Computed values

1. TiTaCu (P4/nmm): SevenNet-l3i5 (machine-learned potential) bulk modulus K 168 GPa